Simulation summary

Within r²SCAN+U, CoVAsO<sub>6</sub> (#163) is found to have an in-plane (ab) electron effective mass of 0.84 m0 and a m<sub>e</sub>*[001] of 22 m0.

Within r²SCAN, BaTe<sub>4</sub>O<sub>9</sub> (#15) is found to have an electron effective mass at 5° from c* of 1.7 m0, an electron effective mass along the b axis of 1.9 m0 and a m<sub>e</sub>* at 5° from a of 2.6 m0.